## a single Ge adatom on Si(100)-(2×1), with one H on each dimer atom
transition-state theory on r2SCAN+rVV10 results
remark: this method missed its lab check on barriers; the prefactor is assumed, and may be tenfold off
Γ_hop per path in the second easiest direction at 25 °C: 6.8e-10 s⁻¹
Γ_hop per path in the second easiest direction at 100 °C: 2.2e-05 s⁻¹
Γ_hop per path in the second easiest direction at 250 °C: 3.3 s⁻¹
Γ_hop per path in the second easiest direction at 400 °C: 2600 s⁻¹

## N-doped monoclinic ZrO2 (P21/c) with N on 3.12% of anion sites and charge-compensating vacancies on 1.56% of O sites, constrained to polar-phase (111) (ε_biaxial = +2%), own most stable orientation, Zr32O61N2 per cell
LDA results
remark: not checked against measurements
relative energy with respect to the ferroelectric Pca2_1 film: -12.7 meV per formula unit

## clean Mo(110), one impact of a neutral 5 eV F atom, perpendicular impact on a slab at 0 K, lateral offsets of 0.87 Å from an uppermost Mo and 0.84 Å from Mo lying 2.1 Å below the top, depth positive below the highest host atom
r2SCAN molecular dynamics results
remark: one trajectory, not a mean
kinetic energy (KE) of the substrate atoms at a simulation time of 1 fs: 0.00 eV
kinetic energy (KE) of the substrate atoms at a simulation time of 8 fs: 0.01 eV
kinetic energy (KE) of the substrate atoms at a simulation time of 14.5 fs: 0.03 eV
kinetic energy (KE) of the substrate atoms at a simulation time of 21 fs: 0.47 eV
kinetic energy (KE) of the substrate atoms at a simulation time of 23.7 fs: 1.53 eV
kinetic energy (KE) of the substrate atoms at a simulation time of 32.1 fs: 2.70 eV

## a regular Hf-O bond near the interface of orthorhombic Hf0.5Zr0.5O2(100) on amorphous SiO2, 0.2 Å into the orthorhombic Hf0.5Zr0.5O2 from interface 1, total charge 0, reaction: among the atoms of Hf-O + HF, a step that breaks Zr-O, Hf-O, Hf-O, Hf-O, Si-O and F-H and forms Zr-O, Hf-O, Hf-O, Si-F and O-H
r2SCAN results
remark: one path at one site in one model; an end point may not be fully relaxed; the path dips below its end; not checked against measurements
final-state energy on the reaction path, measured from the unreacted neutral site and isolated HF: -0.53 eV